First-principles data

LDA predicts that CoNiSi₂ in Pmn2₁, #31 has an a of 3.122 Å, a cell length b of 5.133 Å, a lattice constant c of 5.682 Å, a mass density of 6.340 g/cc, an average nearest-neighbor distance ⟨d_NN⟩ of 2.239 Å and a min. internuclear distance of 2.226 Å.